Calculated properties

r²SCAN gives Hf on Al's site next to Zr on Al's site in α-Al2O3 (R-3c) (charge -2) (remark: such values missed their lab check) an O 1s binding-energy shift from the defect-free crystal in the initial-state approximation (average of 2 atoms 1.7 Å from the defect center) of -1.64 eV, an O 1s E<sub>B</sub>(defective) − E<sub>B</sub>(pristine) in the initial-state picture for an atom 2.5 Å from the defect centre of -0.93 eV, an O 1s E<sub>B</sub>(defective) − E<sub>B</sub>(pristine) in the initial-state picture for an atom 2.6 Å from the defect centre of -1.43 eV, an oxygen 1s initial-state core-level shift (CLS) in binding energy with respect to the pristine crystal, for the one atom with the lower value among 2 inequivalent types 2.7 Å from the center of the defect of -1.15 eV, an initial-state O 1s core-level shift (CLS, binding-energy scale) from pristine bulk for one atom in the shell 2.7 Å from the defect center, higher in value of the shell's 2 site classes of -1.02 eV and an O 1s binding-energy shift from the defect-free crystal in the initial-state approximation (average of 2 atoms 3.1 Å from the defect center) of -1.15 eV.

r²SCAN predicts that a pair made of a Sr substitutional on Hf and an Al substitutional on Hf in monoclinic HfO<sub>2</sub> (P2<sub>1</sub>/c, No. 14) (defect charge of -3) (remark: such values missed their lab check) has an O 1s E<sub>B</sub>(defective) − E<sub>B</sub>(pristine) in the initial-state picture for an atom 1.0 Å from the defect centre of -1.67 eV, an O 1s E<sub>B</sub>(defective) − E<sub>B</sub>(pristine) in the initial-state picture for an atom 2.1 Å from the defect centre of -0.66 eV, an O 1s E<sub>B</sub>(defective) − E<sub>B</sub>(pristine) in the initial-state picture for an atom 2.3 Å from the defect centre of -0.73 eV, an O 1s E<sub>B</sub>(defective) − E<sub>B</sub>(pristine) in the initial-state picture for an atom 2.6 Å from the defect centre of -0.94 eV, an oxygen 1s initial-state core-level shift (CLS) in binding energy with respect to the pristine crystal, for the one atom with the lower value among 2 inequivalent types 3.1 Å from the center of the defect of -0.86 eV and an initial-state O 1s core-level shift (CLS, binding-energy scale) from pristine bulk for one atom in the shell 3.1 Å from the defect center, higher in value of the shell's 2 site classes of -0.79 eV.

r²SCAN gives a pair made of a Zr monovacancy and a P substitutional on Si in zircon-type ZrSiO<sub>4</sub> (defect charge of -1) (remark: such values missed their lab check) an oxygen 1s initial-state core-level shift (CLS) in binding energy with respect to the pristine crystal, for the one atom with the lower value among 2 inequivalent types 1.4 Å from the center of the defect of -0.43 eV, an initial-state O 1s core-level shift (CLS, binding-energy scale) from pristine bulk for one atom in the shell 1.4 Å from the defect center, higher in value of the shell's 2 site classes of -0.09 eV, an oxygen 1s initial-state core-level shift (CLS) in binding energy with respect to the pristine crystal, for the one atom with the lower value among 2 inequivalent types 2.5 Å from the center of the defect of -1.66 eV, an initial-state O 1s core-level shift (CLS, binding-energy scale) from pristine bulk for one atom in the shell 2.5 Å from the defect center, higher in value of the shell's 2 site classes of -1.37 eV, an O 1s binding-energy shift from the defect-free crystal in the initial-state approximation (average of 2 atoms 2.8 Å from the defect center) of 0.34 eV and an oxygen 1s initial-state core-level shift (CLS) in binding energy with respect to the pristine crystal, for the one atom with the lower value among 2 inequivalent types 2.9 Å from the center of the defect of -1.51 eV.

r²SCAN predicts that a pair made of a Sr substitutional on Hf and a C substitutional on O in ordered Hf<sub>0.5</sub>Zr<sub>0.5</sub>O<sub>2</sub> (Pc, No. 7) (polar orthorhombic phase, alternating Hf/Zr (001) layers, charge state 0, O site coordinated by 2 Zr (2.04–2.16 Å) and 1 Hf (2.13 Å)) (remark: such values missed their lab check) has an O 1s E<sub>B</sub>(defective) − E<sub>B</sub>(pristine) in the initial-state picture for an atom 2.3 Å from the defect centre of 1.54 eV, an O 1s E<sub>B</sub>(defective) − E<sub>B</sub>(pristine) in the initial-state picture for an atom 2.5 Å from the defect centre of -0.15 eV, an O 1s E<sub>B</sub>(defective) − E<sub>B</sub>(pristine) in the initial-state picture for an atom 2.6 Å from the defect centre of 0.26 eV, an O 1s E<sub>B</sub>(defective) − E<sub>B</sub>(pristine) in the initial-state picture for an atom 2.7 Å from the defect centre of -0.41 eV, an O 1s E<sub>B</sub>(defective) − E<sub>B</sub>(pristine) in the initial-state picture for an atom 2.8 Å from the defect centre of 1.46 eV and an O 1s E<sub>B</sub>(defective) − E<sub>B</sub>(pristine) in the initial-state picture for an atom 2.9 Å from the defect centre of -0.45 eV.

r²SCAN gives an Au substitutional on Ge in rutile GeO<sub>2</sub> (defect charge of +1) (remark: such values missed their lab check) an O 1s binding-energy shift from the defect-free crystal in the initial-state approximation (average of 6 atoms 2.0 Å from the defect center) of 1.09 eV, a Ge 2p binding-energy shift from the defect-free crystal in the initial-state approximation (average of 2 atoms 2.9 Å from the defect center) of 0.28 eV, an O 1s binding-energy shift from the defect-free crystal in the initial-state approximation (average of 4 atoms 3.3 Å from the defect center) of 0.33 eV, an O 1s binding-energy shift from the defect-free crystal in the initial-state approximation (average of 3 atoms 3.5 Å from the defect center) of 0.23 eV, a Ge 2p E<sub>B</sub>(defective) − E<sub>B</sub>(pristine) in the initial-state picture for an atom 3.5 Å from the defect centre of 0.32 eV and an O 1s binding-energy shift from the defect-free crystal in the initial-state approximation (average of 2 atoms 5.2 Å from the defect center) of 0.34 eV.

r²SCAN predicts that Si on La's site next to Sr on La's site in hexagonal La2O3 (P-3m1) (charge -2) (remark: such values missed their lab check) has an oxygen 1s initial-state core-level shift (CLS) in binding energy with respect to the pristine crystal, for the one atom with the lower value among 2 inequivalent types 3.6 Å from the center of the defect of -0.55 eV, an initial-state O 1s core-level shift (CLS, binding-energy scale) from pristine bulk for one atom in the shell 3.6 Å from the defect center, higher in value of the shell's 2 site classes of -0.43 eV, an oxygen 1s initial-state core-level shift (CLS) in binding energy with respect to the pristine crystal, for the one atom with the lower value among 2 inequivalent types 4.1 Å from the center of the defect of -0.45 eV, an initial-state O 1s core-level shift (CLS, binding-energy scale) from pristine bulk for one atom in the shell 4.1 Å from the defect center, higher in value of the shell's 2 site classes of -0.35 eV, an O 1s E<sub>B</sub>(defective) − E<sub>B</sub>(pristine) in the initial-state picture for an atom 4.7 Å from the defect centre of -0.24 eV and an O 1s E<sub>B</sub>(defective) − E<sub>B</sub>(pristine) in the initial-state picture for an atom 4.8 Å from the defect centre of -0.48 eV.

r²SCAN gives Be on Ga's site next to C on O's site in β-Ga2O3 (C2/m) (charge +1, on the O site with 3 Ga at 1.84 to 1.94 Å and the Ga site with 4 O at 1.84 to 1.87 Å) (remark: such values missed their lab check) an O 1s E<sub>B</sub>(defective) − E<sub>B</sub>(pristine) in the initial-state picture for an atom 3.6 Å from the defect centre of 0.22 eV, an oxygen 1s initial-state core-level shift (CLS) in binding energy with respect to the pristine crystal, for the one atom with the lower value among 2 inequivalent types 3.7 Å from the center of the defect of 0.50 eV, an initial-state O 1s core-level shift (CLS, binding-energy scale) from pristine bulk for one atom in the shell 3.7 Å from the defect center, higher in value of the shell's 2 site classes of 0.57 eV, an O 1s E<sub>B</sub>(defective) − E<sub>B</sub>(pristine) in the initial-state picture for an atom 3.8 Å from the defect centre of 0.53 eV and an O 1s E<sub>B</sub>(defective) − E<sub>B</sub>(pristine) in the initial-state picture for an atom 4.5 Å from the defect centre of 0.53 eV.

r²SCAN gives a pair made of an Al monovacancy and a Hf substitutional on Al in rhombohedral LaAlO<sub>3</sub> (R-3c, No. 167) (defect charge of -2) (remark: such values missed their lab check) an O 1s E<sub>B</sub>(defective) − E<sub>B</sub>(pristine) in the initial-state picture for an atom 0.3 Å from the defect centre of -0.43 eV, an O 1s binding-energy shift from the defect-free crystal in the initial-state approximation (average of 2 atoms 2.6 Å from the defect center) of 0.21 eV, an O 1s binding-energy shift from the defect-free crystal in the initial-state approximation (average of 2 atoms 2.7 Å from the defect center) of -0.88 eV, an initial-state O 1s core-level binding energy shift relative to the pristine crystal, averaged over 2 atoms at 2.9 Å from the defect center (lower value of 2 inequivalent site types at that distance) of -0.94 eV, an oxygen 1s initial-state chemical shift in binding energy, referenced to the perfect lattice and averaged over the 2 atoms in the higher-valued of 2 distinct sets lying 2.9 Å from the centre of the defect of 0.19 eV and an O 1s E<sub>B</sub>(defective) − E<sub>B</sub>(pristine) in the initial-state picture for an atom 3.9 Å from the defect centre of 0.18 eV.

r²SCAN predicts that a pair made of a Ti substitutional on In and a N substitutional on O in bixbyite In<sub>2</sub>O<sub>3</sub> (In site (6 × O, 2.13–2.23 Å), q = +2) (remark: such values missed their lab check) has an O 1s E<sub>B</sub>(defective) − E<sub>B</sub>(pristine) in the initial-state picture for an atom 3.7 Å from the defect centre of 0.56 eV, an O 1s E<sub>B</sub>(defective) − E<sub>B</sub>(pristine) in the initial-state picture for an atom 3.8 Å from the defect centre of 0.56 eV, an O 1s E<sub>B</sub>(defective) − E<sub>B</sub>(pristine) in the initial-state picture for an atom 3.9 Å from the defect centre of 0.58 eV, an O 1s E<sub>B</sub>(defective) − E<sub>B</sub>(pristine) in the initial-state picture for an atom 4.4 Å from the defect centre of 0.94 eV and an O 1s E<sub>B</sub>(defective) − E<sub>B</sub>(pristine) in the initial-state picture for an atom 4.6 Å from the defect centre of 0.89 eV.

r²SCAN gives Mg on Zr's site next to Sc on Zr's site in monoclinic ZrO2 (P21/c) (charge -1) (remark: such values missed their lab check) an O 1s E<sub>B</sub>(defective) − E<sub>B</sub>(pristine) in the initial-state picture for an atom 1.2 Å from the defect centre of -0.65 eV, an O 1s E<sub>B</sub>(defective) − E<sub>B</sub>(pristine) in the initial-state picture for an atom 1.8 Å from the defect centre of 1.71 eV, an O 1s E<sub>B</sub>(defective) − E<sub>B</sub>(pristine) in the initial-state picture for an atom 2.4 Å from the defect centre of -0.39 eV, an O 1s E<sub>B</sub>(defective) − E<sub>B</sub>(pristine) in the initial-state picture for an atom 2.7 Å from the defect centre of -0.58 eV, an O 1s E<sub>B</sub>(defective) − E<sub>B</sub>(pristine) in the initial-state picture for an atom 2.9 Å from the defect centre of -0.30 eV and an O 1s E<sub>B</sub>(defective) − E<sub>B</sub>(pristine) in the initial-state picture for an atom 3.0 Å from the defect centre of -0.52 eV.

r²SCAN gives a vanadium substitutional on Ti in rutile TiO<sub>2</sub> (P4<sub>2</sub>/mnm, No. 136) (defect charge of +1) (remark: such values missed their lab check) an O 1s binding-energy shift from the defect-free crystal in the initial-state approximation (average of 2 atoms 3.5 Å from the defect center) of 0.00 eV, an O 1s E<sub>B</sub>(defective) − E<sub>B</sub>(pristine) in the initial-state picture for an atom 4.1 Å from the defect centre of -0.07 eV and an O 1s binding-energy shift from the defect-free crystal in the initial-state approximation (average of 2 atoms 5.3 Å from the defect center) of 0.09 eV.

r²SCAN predicts that a pair made of an O monovacancy and a N substitutional on O in hafnon (HfSiO<sub>4</sub>) (defect charge of +3) (remark: such values missed their lab check) has an oxygen 1s initial-state core-level shift (CLS) in binding energy with respect to the pristine crystal, for the one atom with the lower value among 2 inequivalent types 4.0 Å from the center of the defect of 0.79 eV, an initial-state O 1s core-level shift (CLS, binding-energy scale) from pristine bulk for one atom in the shell 4.0 Å from the defect center, higher in value of the shell's 2 site classes of 1.19 eV and an O 1s E<sub>B</sub>(defective) − E<sub>B</sub>(pristine) in the initial-state picture for an atom 5.3 Å from the defect centre of 1.72 eV.